First-principles data

[r²SCAN] trigonal TiS2 (#164): bulk elastic modulus = 31 GPa; vs expt.: bulk modulus = 45.9 GPa
[r²SCAN] orthorhombic AlNiV (#63): bulk elastic modulus = 156 GPa
[r²SCAN] baghdadite (ZrCa3Si2O9): bulk elastic modulus = 114 GPa
[r2SCAN+rVV10] monoclinic SnSb4Te (#10): bulk elastic modulus = 58 GPa